* RbAgSe (P6<sub>3</sub>/mmc), element: Ag: PBEsol, harmonic PBEsol rms displacement of Ag along one axis at 298 K 0.133 Å